Computed values

DFT-r2SCAN run on amorphous indium zinc oxide with an atomic In:Zn ratio of 1:3, Zn atom (bonded to 4 O; 3.91 Å from the defect) at an O vacancy holding one H (charge -1; as H on metal; the missing O was bonded to 1 In and 3 Zn; nearest metals In at 1.7 Å, Zn at 1.9 Å, Zn at 2.0 Å, Zn at 2.2 Å and Zn at 3.1 Å) (remark: not checked against measurements; a learned potential made the glass; it may ionize in a larger cell; metals trap two of the electrons, and in HSE06 such forms are almost never as stable as charge +1; without the cell's charged background, about 0.2 eV higher per unit of positive charge; with the core hole its sign may differ) finished: Zn 1s BE shift (initial state only) vs. mean Zn BE of the defect-free film = -0.37 eV, initial-state Zn 1s core-level binding energy shift relative to the same atom in the defect-free structure = -0.03 eV
DFT-r2SCAN run on amorphous In-Zn oxide (In:Zn = 1:2), Zn atom (neighbours O at 1.91, 1.98, 2.02 and 2.10 Å; nearest metal In at 2.91 Å; 2.51 Å from the defect) at an O vacancy (charge +2; the missing O was bonded to 1 In and 3 Zn; nearest metals Zn at 2.5 Å, In at 2.8 Å, Zn at 2.9 Å, Zn at 3.0 Å and Zn at 3.1 Å) (remark: not checked against measurements; a learned potential made the glass; without the cell's charged background, about 0.2 eV higher per unit of positive charge; with the core hole its sign may differ) finished: Zn 1s BE shift (initial state only) vs. mean Zn BE of the defect-free film = 0.53 eV, initial-state Zn 1s core-level binding energy shift relative to the same atom in the defect-free structure = 0.63 eV
DFT-r2SCAN run on amorphous Ga-Zn oxide (Ga:Zn = 1:5), Zn atom (bonded to 4 O; 3.85 Å from the defect) (the higher in shift of 2 such) at an O vacancy (charge 0; the missing O was bonded to 4 Zn; nearest metals Zn at 1.3 Å, Zn at 1.7 Å, Zn at 1.8 Å, Zn at 2.9 Å and Zn at 3.5 Å) (remark: not checked against measurements; a learned potential made the glass; with the core hole its sign may differ) finished: Zn 1s BE shift (initial state only) vs. mean Zn BE of the defect-free film = -0.06 eV, initial-state Zn 1s core-level binding energy shift relative to the same atom in the defect-free structure = 0.06 eV
DFT-r2SCAN run on amorphous indium zinc oxide with an atomic In:Zn ratio of 1:5, Zn atom (bonded to 4 O; 3.19 Å from the defect) at an O vacancy holding one H (charge +1; as H on metal; the missing O was bonded to 1 In and 3 Zn; nearest metals Zn at 2.0 Å, Zn at 2.2 Å, In at 2.6 Å, Zn at 2.7 Å and Zn at 3.2 Å) (remark: not checked against measurements; a learned potential made the glass; without the cell's charged background, about 0.2 eV higher per unit of positive charge; with the core hole its sign may differ) finished: Zn 1s BE shift (initial state only) vs. mean Zn BE of the defect-free film = 0.11 eV, initial-state Zn 1s core-level binding energy shift relative to the same atom in the defect-free structure = 0.07 eV
DFT-r2SCAN run on amorphous In-Zn oxide (In:Zn = 2:1), Zn atom (bonded to 4 O; 3.29 Å from the defect) at an O vacancy holding one H (charge -1; as H on metal; the missing O was bonded to 3 In; nearest metals In at 1.8 Å, In at 2.1 Å, In at 2.7 Å, In at 3.5 Å and In at 3.6 Å) (remark: not checked against measurements; a learned potential made the glass; it may ionize in a larger cell; metals trap two of the electrons, and in HSE06 such forms are almost never as stable as charge +1; without the cell's charged background, about 0.2 eV higher per unit of positive charge; with the core hole its sign may differ) finished: Zn 1s BE shift (initial state only) vs. mean Zn BE of the defect-free film = -0.07 eV, initial-state Zn 1s core-level binding energy shift relative to the same atom in the defect-free structure = -0.06 eV
DFT-r2SCAN run on amorphous Ga-Zn oxide (Ga:Zn = 1:2), Zn atom (bonded to 4 O; to 5 O without the defect; 3.81 Å from the defect) at an O vacancy holding two H (charge 0; as two H on metals; the missing O was bonded to 4 Zn; nearest metals Zn at 1.6 Å, Zn at 1.8 Å, Zn at 2.3 Å, Zn at 2.6 Å and Zn at 3.4 Å) (remark: not checked against measurements; a learned potential made the glass; with the core hole its sign may differ) finished: Zn 1s BE shift (initial state only) vs. mean Zn BE of the defect-free film = -0.31 eV, initial-state Zn 1s core-level binding energy shift relative to the same atom in the defect-free structure = 0.26 eV
DFT-r2SCAN run on amorphous Ga-Zn oxide (Ga:Zn = 1:1), Zn atom (bonded to 4 O; 3.61 Å from the defect) at interstitial H (charge -1; as H on metal; nearest metals Zn at 1.7 Å, Zn at 1.8 Å, Zn at 2.3 Å, Zn at 2.4 Å and Zn at 2.7 Å) (remark: not checked against measurements; a learned potential made the glass; usually not the lowest form at this charge; includes a lasting rearrangement of the glass; without the cell's charged background, about 0.2 eV higher per unit of positive charge; with the core hole its sign may differ) finished: Zn 1s BE shift (initial state only) vs. mean Zn BE of the defect-free film = -0.01 eV, initial-state Zn 1s core-level binding energy shift relative to the same atom in the defect-free structure = -0.06 eV
DFT-r2SCAN run on a-InGaZnO (In:Ga:Zn = 1:3:6), Zn atom (bonded to 4 O; to 5 O without the defect; 2.61 Å from the defect) at an O vacancy with one H 2.3 Å away (charge -1; as H on metal; the missing O was bonded to 1 Ga and 3 Zn; the metals nearest to the vacant site are Ga at 1.5 Å, Zn at 1.7 Å, Zn at 1.7 Å, Zn at 2.6 Å and In at 3.4 Å) (remark: not checked against measurements; a learned potential made the glass; metals trap two of the electrons, and in HSE06 such forms are almost never as stable as charge +1; without the cell's charged background, about 0.2 eV higher per unit of positive charge; with the core hole its sign may differ) finished: Zn 1s BE shift (initial state only) vs. mean Zn BE of the defect-free film = -0.01 eV, initial-state Zn 1s core-level binding energy shift relative to the same atom in the defect-free structure = 0.10 eV
DFT-r2SCAN run on a-InGaZnO (In:Ga:Zn = 1:2:1), Zn atom (bonded to 3 O; to 4 O without the defect; 2.72 Å from the defect) at an O vacancy holding two H (charge 0; as two H on metals; the missing O was bonded to 2 Ga and 1 Zn; nearest metals Ga at 1.7 Å, Zn at 2.6 Å, Ga at 2.6 Å, Ga at 3.1 Å and Ga at 3.1 Å) (remark: not checked against measurements; a learned potential made the glass; includes a lasting rearrangement of the glass; with the core hole its sign may differ) finished: Zn 1s BE shift (initial state only) vs. mean Zn BE of the defect-free film = 0.43 eV, initial-state Zn 1s core-level binding energy shift relative to the same atom in the defect-free structure = 0.33 eV
DFT-r2SCAN run on a-InGaZnO (In:Ga:Zn = 3:1:1), Zn atom (bonded to 4 O; to 5 O without the defect; 3.97 Å from the defect) at an O vacancy holding two H (charge +2; as one H on metal and a hydroxyl; the missing O was bonded to 2 In and 1 Ga; nearest metals Ga at 1.7 Å, In at 2.3 Å, In at 2.9 Å, In at 3.3 Å and Zn at 3.4 Å) (remark: not checked against measurements; a learned potential made the glass; includes a lasting rearrangement of the glass; without the cell's charged background, about 0.2 eV higher per unit of positive charge; with the core hole its sign may differ) finished: Zn 1s BE shift (initial state only) vs. mean Zn BE of the defect-free film = -0.21 eV, initial-state Zn 1s core-level binding energy shift relative to the same atom in the defect-free structure = 0.14 eV
DFT-r2SCAN run on amorphous phase of InGaZnO4 (3 K/ps quench), Zn atom (with a share of the trapped electrons; neighbours O at 1.94, 2.08 and 2.32 Å; H at 1.75 Å; nearest metal Ga at 2.53 Å; 1.33 Å from the defect) at an O vacancy holding one H (charge -1; as H on metal; the missing O was bonded to 1 In, 1 Ga and 2 Zn; nearest metals Zn at 1.3 Å, Ga at 1.9 Å, Zn at 1.9 Å, In at 2.6 Å and Ga at 3.2 Å) (remark: not checked against measurements; a learned potential made the glass; it may ionize in a larger cell; metals trap two of the electrons, and in HSE06 such forms are almost never as stable as charge +1; without the cell's charged background, about 0.2 eV higher per unit of positive charge; with the core hole its sign may differ) finished: Zn 1s BE shift (initial state only) vs. mean Zn BE of the defect-free film = 0.93 eV, initial-state Zn 1s core-level binding energy shift relative to the same atom in the defect-free structure = 0.79 eV
DFT-r2SCAN run on amorphous gallium zinc oxide with an atomic Ga:Zn ratio of 5:1, Zn atom (bonded to 5 O; 3.17 Å from the defect) at an O vacancy holding one H (charge -1; as H on metal; the missing O was bonded to 3 Ga; nearest metals Ga at 1.6 Å, Ga at 2.1 Å, Ga at 2.2 Å, Zn at 3.2 Å and Ga at 3.6 Å) (remark: not checked against measurements; a learned potential made the glass; metals trap two of the electrons; without the cell's charged background, about 0.2 eV higher per unit of positive charge; with the core hole its sign may differ) finished: Zn 1s BE shift (initial state only) vs. mean Zn BE of the defect-free film = -0.02 eV, initial-state Zn 1s core-level binding energy shift relative to the same atom in the defect-free structure = 0.07 eV
DFT-r2SCAN run on a-InGaZnO (In:Ga:Zn = 2:1:3), Zn atom (bonded to 4 O; 3.13 Å from the defect) at an O vacancy holding one H (charge -1; as H on metal; the missing O was bonded to 1 In, 1 Ga and 1 Zn; nearest metals Zn at 1.7 Å, Ga at 1.7 Å, In at 2.3 Å, In at 2.8 Å and Zn at 3.2 Å) (remark: not checked against measurements; a learned potential made the glass; it may ionize in a larger cell; metals trap two of the electrons, and in HSE06 such forms are almost never as stable as charge +1; without the cell's charged background, about 0.2 eV higher per unit of positive charge; with the core hole its sign may differ) finished: Zn 1s BE shift (initial state only) vs. mean Zn BE of the defect-free film = 0.14 eV, initial-state Zn 1s core-level binding energy shift relative to the same atom in the defect-free structure = -0.12 eV
DFT-r2SCAN run on a-InGaZnO (In:Ga:Zn = 1:1:4), Zn atom (bonded to 4 O; 3.31 Å from the defect) at an O vacancy holding one H (charge -1; as H on metal; the missing O was bonded to 1 In and 2 Zn; nearest metals Zn at 1.6 Å, Zn at 1.8 Å, In at 1.8 Å, Zn at 2.8 Å and In at 2.9 Å) (remark: not checked against measurements; a learned potential made the glass; metals trap two of the electrons, and in HSE06 such forms are almost never as stable as charge +1; without the cell's charged background, about 0.2 eV higher per unit of positive charge; with the core hole its sign may differ) finished: Zn 1s BE shift (initial state only) vs. mean Zn BE of the defect-free film = 0.06 eV, initial-state Zn 1s core-level binding energy shift relative to the same atom in the defect-free structure = -0.07 eV
DFT-r2SCAN run on amorphous gallium zinc oxide with an atomic Ga:Zn ratio of 2:1, Zn atom (bonded to 4 O; 3.89 Å from the defect) at interstitial H (charge -1; as H on metal; nearest metals Ga at 1.6 Å, Zn at 1.9 Å, Ga at 3.0 Å, Ga at 3.3 Å and Ga at 3.6 Å) (remark: not checked against measurements; a learned potential made the glass; usually not the lowest form at this charge; includes a lasting rearrangement of the glass; without the cell's charged background, about 0.2 eV higher per unit of positive charge; with the core hole its sign may differ) finished: Zn 1s BE shift (initial state only) vs. mean Zn BE of the defect-free film = -0.43 eV, initial-state Zn 1s core-level binding energy shift relative to the same atom in the defect-free structure = 0.06 eV
DFT-r2SCAN run on a-InGaZnO (In:Ga:Zn = 5:1:6), Zn atom (bonded to 4 O; to 5 O without the defect; 3.68 Å from the defect) at an O vacancy (charge 0; the missing O was bonded to 4 Zn; nearest metals Zn at 1.6 Å, Zn at 1.6 Å, Zn at 1.7 Å, Zn at 2.1 Å and Ga at 3.5 Å) (remark: not checked against measurements; a learned potential made the glass; with the core hole its sign may differ) finished: Zn 1s BE shift (initial state only) vs. mean Zn BE of the defect-free film = 0.34 eV, initial-state Zn 1s core-level binding energy shift relative to the same atom in the defect-free structure = 0.31 eV